Simulation summary

quartz-type GeO2, pair made of H at an interstitial site and an Al-for-Ge substitution (H_i–Al_Ge), lowest-energy structure taken separately for each charge | DD-r²SCAN (remark: not checked against measurements) | Ω_rel at q = 0 5.2 Å3 | slope of the defect formation energy versus biaxial strain in the (001) plane (tensile positive) for charge state 0 -20 meV/% | strain sensitivity of the defect formation energy under [100] uniaxial tensile stress, signed minimum over orientations (q = 0) -24 meV/% | dE_f/dε for uniaxial stress ∥ [100] (ε > 0 in tension, q = 0, max. over orientations) 12 meV/%